DFT results

r2SCAN molecular dynamics run on bare buckled-dimer Ge(100)-p(2×2) + Cl (3.1 nm⁻²), recoil ejection of GeCl from the surface, kick along the outward normal to the group GeCl as a whole, which has 3 Ge-Ge bonds to the surface and whose Ge lies 2.03 Å below the highest atom, 1.28 nm² cell at 0 K, one trajectory after a recoil of 6.1 eV finished: force pulling the GeCl back (at 185.32 fs) = 0.56 eV/Å, force pulling the GeCl back (at 238.91 fs) = 0.27 eV/Å